Simulation summary

Compound  Space group  Case  Functional  Calculated energy band gap [eV]  experiment
MgZn2S2Se  P3m1  pressure: 4 GPa  HSEsol  2.93  -
MgSnO2  P4mm  using the CdSnO2 cell parameters  PBEsol0  2.80  -
VW2PtS8  P3m1  pressure: 1 GPa  DFT-PBE  0.00  -
Ga-II  I-43d  uniaxial strain ε = +3% along [110]  DFT-PBEsol  0.00  unstrained Ga (Cmce): band gap = 0 eV (a metal, no gap)